Simulation summary

[MACE-MPA-0 (machine-learned potential)] LaCoGe3 (I4mm), (100) surface plane, 8.6 Å slab: surface energy = 1.01 J/m²
[PET-OMat-S (machine-learned potential)] TiNi4Al5 (P4/mmm), (110) surface plane, 8.0 Å slab: surface energy = 1.59 J/m²
[HSE06] MnPd4Al5 (P4/mmm), (110) surface plane, 8.5 Å slab (remark: doubtful: it includes the strain energy of another functional's geometry): surface energy = 1.31 J/m²
[HSE06] ordered Cs0.5Rb0.5ZnP (P-3m1), (11-20) surface plane, 8.1 Å slab: surface energy = 0.35 J/m²
[PBEsol] Pd4Cu3Al2 (P-3m1), (11-20) surface plane, 8.4 Å slab: surface energy = 1.73 J/m²
[HSE06] Mg4Au3As (R-3m), (10-10) surface plane, 6.7 Å slab (remark: doubtful: it includes the strain energy of another functional's geometry): surface energy = 0.77 J/m²
[PBEsol] Cu2Ge3O8 (C2/m), (100) surface plane, 9.6 Å slab (remark: not the ground state): surface energy = 0.50 J/m²
[HSE06] Sc3RuAg2 (P4/mmm), (110) surface plane, 4.6 Å slab (remark: doubtful: it includes the strain energy of another functional's geometry): surface energy = 1.39 J/m²